We ran WC on Sc3InN4 (I4/mmm) (at 1.5 GPa) and found that its theoretical smallest direct gap is 0.660 eV.